Calculated properties

| Compound | Space group | Theory | Remark | Result |
|---|---|---|---|---|
| Sr2Al2SiO7 | P-42_1m | r²SCAN | - | ρ 3.81 g/cm^3; decomposition energy (negative if stable) 31 meV atom⁻¹; cohesive energy (E_coh) 6.24 eV per atom |
| trigonal MgBr2(0001)/trigonal Hf2N2S(01-11) interface | - | r²SCAN+rVV10 | - | separation work 0.276 J/m²; shortest interatomic distance across the interface 3.29 angstrom; interfacial dipole -0.423 eV |
| 1T-TaSe2–1L-Sb2Te3 interface | - | r²SCAN+rVV10 | - | unrelaxed work of adhesion 0.293 J/m²; interfacial spacing 3.38 angstrom; contact work function 4.85 eV |
| tetragonal Nb3Si2(110)/orthorhombic Ca3GeO(100) contact | - | r²SCAN+rVV10 with HSE06 band edges | this method failed a lab check: a barrier's change between two metals on one substrate | Schottky barrier height for electrons 0.479 eV; Schottky barrier height for holes 0.131 eV |
| Y3Si5 deposited on Ga2AsSb(110) | - | r²SCAN | - | interfacial energy γ -0.105 J/m² |
| L12-ordered CuAu3(111)/hexagonal WSe2(0001) contact | - | r²SCAN+rVV10 with HSE06 band edges | this method failed a lab check: a barrier's change between two metals on one substrate | Schottky barrier height for electrons 0.642 eV; Schottky barrier height for holes 0.773 eV |
| I4/m Nb5Se4(110) on Fm-3m CaSe(100) | - | r²SCAN+rVV10 | this method failed a lab check: work of separation | separation work 0.561 J/m² |
| bct In(001)/cubic Rb2PtCl6(100) contact, lattice match 3 | - | r²SCAN+rVV10 with HSE06 band edges | this method failed a lab check: a barrier's change between two metals on one substrate | Schottky barrier height for electrons 0.634 eV; Schottky barrier height for holes 2.38 eV |
| cubic VH2(111)/B1 MgO(100) interface | - | r²SCAN+rVV10 | - | shortest interatomic distance across the interface 2.28 angstrom; interfacial dipole 0.838 eV |
| TaN(11-20) [P-6m2]/tetragonal Ta5Ge3(101) interface | - | r²SCAN+rVV10 | - | separation work 4.53 J/m²; shortest interatomic distance across the interface 1.98 angstrom; contact potential difference (CPD) 0.800 eV |
| 1L-Sb2Te3/1L-MoS2 | - | r²SCAN+rVV10 with HSE06 band edges | this method failed a lab check: barrier for holes | valence band offset Ev(MoS2) − Ev(Sb2Te3) -0.976 eV |
| rhombohedral BaTiO3(11-20) on a cubic BaO(100) substrate | - | r²SCAN+rVV10 with HSE06 band edges | - | valence band offset Ev(BaTiO3) − Ev(BaO) -1.66 eV; conduction band offset Ec(BaTiO3) − Ec(BaO) -1.22 eV |
| Zr9O10 | C2 | r²SCAN | - | ρ 6.86 g/cm^3; decomposition energy (negative if stable) 36 meV atom⁻¹; cohesive energy (E_coh) 7.19 eV per atom |
| Be deposited on ZnS(110) | - | r²SCAN | - | interfacial energy γ 1.43 J/m² |
| P42/mnm RuO2(110) on I-42d CuPN2(101) | - | r²SCAN+rVV10 | - | shortest interatomic distance across the interface 1.41 angstrom; interfacial dipole 0.449 eV |
| rhombohedral Bi2Se3(0001) on an orthorhombic Ag2GeS3(100) substrate | - | r²SCAN+rVV10 with HSE06 band edges | - | valence band offset Ev(Bi2Se3) − Ev(Ag2GeS3) 0.192 eV; conduction band offset Ec(Bi2Se3) − Ec(Ag2GeS3) -1.21 eV |
| trigonal PtSe2(0001)/hexagonal ZnS(10-10) [4H polytype] interface, lattice match 3 | - | r²SCAN+rVV10 | - | shortest interatomic distance across the interface 2.62 angstrom; interfacial dipole -0.583 eV |
| D0a Cu3Al(100)/tetragonal AlGaAs2(100) [zincblende (110)] contact | - | r²SCAN+rVV10 with HSE06 band edges | this method failed a lab check: a barrier's change between two metals on one substrate | Schottky barrier height for electrons 0.851 eV; Schottky barrier height for holes 0.899 eV |
| P4/nmm BiOCl(001) on Cmcm DyCl3(001) | - | r²SCAN+rVV10 | - | separation work 0.153 J/m²; shortest interatomic distance across the interface 3.38 angstrom; interfacial dipole 0.126 eV |
| P63/mmc Ti3AlC2(0001) on Fm-3m CdF2(110) | - | r²SCAN+rVV10 with HSE06 band edges | this method failed a lab check: a barrier's change between two metals on one substrate | Schottky barrier height for electrons 0.00867 eV; Schottky barrier height for holes 5.22 eV |
| KTaO3/AgTaO3 grown on KTaO3(001) | - | a dielectric-dependent hybrid + SOC | this method failed a lab check: barrier for electrons | conduction band offset Ec(AgTaO3) − Ec(KTaO3) 0.149 eV |
| cubic KCl(100)/orthorhombic In4Se3(010) interface | - | r²SCAN+rVV10 | - | separation work 0.136 J/m²; shortest interatomic distance across the interface 3.02 angstrom; interfacial dipole -0.585 eV |
| fcc Cu(110)/hexagonal AlN(11-20) interface | - | r²SCAN+rVV10 | this method failed a lab check: work of separation | separation work 1.81 J/m² |
| rhombohedral RbNdS2(10-14) on a cubic CdTe(110) substrate | - | r²SCAN+rVV10 with HSE06 band edges | 4f levels left out | valence band offset Ev(RbNdS2) − Ev(CdTe) -0.983 eV; conduction band offset Ec(RbNdS2) − Ec(CdTe) 0.802 eV |
| Pb3BiGaZrTi2O12 | P42mc | r²SCAN | - | in-plane strain for the best match to the Si(001) substrate without symmetry breaking 0.8 %; area of the smallest cell lattice-matched to silicon (001) to within 2% 30 Å²; ε_misfit for the best simple lattice match to Si(001) without symmetry breaking 0.8 %; lattice mismatch strain with Si(001) at the best simple match 0.8 % |
| Pm-3m YZn(100) on Fm-3m LiCl(100) | - | r²SCAN+rVV10 | - | shortest interatomic distance across the interface 2.81 angstrom; interfacial dipole 0.971 eV |
| hexagonal YCu5(10-10)/cubic Ge(111) contact, lattice match 2 | - | r²SCAN+rVV10 with HSE06 band edges | this method failed a lab check: a barrier's change between two metals on one substrate | Schottky barrier height for electrons 0.437 eV; Schottky barrier height for holes 0.234 eV |
| Fm-3m SrF2(110) on I41/a BaWO4(001) | - | r²SCAN+rVV10 with HSE06 band edges | - | valence band offset Ev(SrF2) − Ev(BaWO4) -1.59 eV; conduction band offset Ec(SrF2) − Ec(BaWO4) 1.27 eV |
| Ba5Sb3Br | P6_3/mcm | r²SCAN+rVV10 | - | rigidity modulus 18 GPa; modulus of elasticity in tension 46 GPa |
| In0.125Ga0.875As0.6875P0.3125/Al0.25Ga0.75As0.625P0.375 grown on GaAs(001) | - | HSE06 + SOC | - | conduction band offset Ec(Al0.25Ga0.75As0.625P0.375) − Ec(In0.125Ga0.875As0.6875P0.3125) 0.267 eV; valence band offset Ev(In0.125Ga0.875As0.6875P0.3125) − Ev(Al0.25Ga0.75As0.625P0.375) 0.141 eV; calculated band gap of In0.125Ga0.875As0.6875P0.3125 1.44 eV; calculated band gap of Al0.25Ga0.75As0.625P0.375 1.85 eV |
| rhombohedral InF3(01-12) on a rhombohedral AlF3(10-11) substrate | - | r²SCAN+rVV10 with HSE06 band edges | - | valence band offset Ev(InF3) − Ev(AlF3) 0.922 eV; conduction band offset Ec(InF3) − Ec(AlF3) -3.39 eV |
| 1L-HfNI/1L-BiITe | - | HSE06 with r²SCAN's spin-orbit shift | - | calculated band gap of BiITe 1.17 eV; calculated band gap of HfNI 1.37 eV |